First-principles data

hexagonal VN (vanadium nitride) [#187], Ir impurity, element-rich limits at μi = μi(pure element) or where a vacancy formation energy reaches zero, other compounds neglected by optB86b-vdW on r2SCAN geometries (remark: the same calculation in r2SCAN missed its lab check; may not be converged with the cell's size; this route is in doubt) => equilibrium activation energy of diffusion by N vacancies, from its most stable site (V-rich) 5.57 eV, equilibrium activation energy of diffusion by N vacancies, from its most stable site (N-rich) 13.77 eV
hexagonal TaN (tantalum nitride) [#187], Pd impurity, element-rich limits at μi = μi(pure element) or where a vacancy formation energy reaches zero, other compounds neglected by optB86b-vdW on r2SCAN geometries (remark: the same calculation in r2SCAN missed its lab check; this route is in doubt) => equilibrium activation energy of diffusion by N vacancies, from its most stable site (Ta-rich) 8.55 eV, equilibrium activation energy of diffusion by N vacancies, from its most stable site (N-rich) 16.55 eV